Tetrakis(dimethylamido)hafnium adsorbed on a full inhibitor layer of acetic acid (bound by AcOH + OH* → C2H3O2* + H2O; 3.4 per nm²), less one molecule per cell, on amorphous SiO2 with 4.1 OH/nm² (surface cell area 1.45 nm², p = 10 Pa) was studied in transition-state theory on r²SCAN+rVV10 (remark: not checked against measurements; one patch of a glass that a learned potential made; the slab has a lower form; with estimated vibrations), where its lg θ_eq for molecular adsorption at 250 °C, with no reactions considered equals -9.5.
An O atom (bonded to 4 In; to 2 In and 1 Ga without the defect; 2.11 Å from the defect) at an O vacancy holding one H (charge -1; as H on metal; the missing O was bonded to 2 In and 1 Ga; nearest metals In at 1.6 Å, In at 2.0 Å, In at 2.9 Å, In at 3.5 Å and Ga at 3.5 Å) in InGaZnO4 (amorphous, low density, 5.24 g/cm³) was studied in HSE06 on r²SCAN geometries (remark: such values missed their lab check; a learned potential made the glass; metals trap two of the electrons, and in HSE06 such forms are almost never as stable as charge +1), where its C_Q(¹⁷O) equals 2.94 MHz.